Simulation summary

Compound, Space group, Functional, Calculated band-gap energy [eV]
orthorhombic NbZr₂NaN₄, Cmmm, HSE, 0.00